DFT results

RPBE//rev-vdW-DF2 predicts that TaCl$_3$ adsorbed on the Al-terminated Al$_3$Ta(110) surface (remark: the same calculation in rev-vdW-DF2 missed its lab check; may be bound too weakly, as this method favours another spin) has a binding energy to the surface (negative if bound) of -2.79 eV and a reaction energy of formation from solid tantalum, gaseous HCl and gaseous H$_2$ of -2.98 eV.

B3LYP-D4/C-PCM with 12 explicit outer waters predicts that aqueous [Ta(CH3O3S)(OH)4(H2O)] (octahedral, singlet, ligand bound by 1 sulfuryl O; ligand, in any protonation state: methanesulfonate) has a mean bond length from Ta to the ligand's sulfuryl O of 2.189 Å, an average tantalum–hydroxide bond distance of 1.931 Å, an average Ta–OH₂ bond length of 2.213 Å, a number of H-bonds donated to outer-shell waters of 5 and a number of solute–outer water hydrogen bonds with the solute as acceptor of 4.

transition-state theory on ωB97M-V with Lindemann falloff predicts that the gas-phase reaction SiH3Cl → SiH2 + HCl (remark: this method missed its lab check on main-group rates; the saddle lies below the separated products) has a common logarithm of the gas-phase rate coefficient in s⁻¹ at 300 °C, N$_2$ pressure 100 Pa of -14.5.

HSE06-D3//r²SCAN+rVV10 predicts that Si$_2$H$_6$ adsorbed on a β-Si$_3$N$_4$(0001) surface terminated with 6.0 NH$_2$ nm⁻² and 6.0 NH nm⁻² (coverage 0.67 per nm², intact) (remark: not checked against measurements) has a ΔE$_{ads}$ (negative means binding) of -0.44 eV.